amorphous SiOCN network in which 11% of the atoms are hydrogen (simulation cell Si40O40N18C10H14), one Xe atom, at one cell's lowest site, centred 2.91 Å from the nearest atom of the undisturbed glass, closest contact Xe to H 2.91 Å; PBE0-D3(BJ) on r2SCAN+rVV10 geometries (remark: not checked against measurements; the glass is a bond-switching model); solution energy (relative to the free gas, negative if bound): -0.45 eV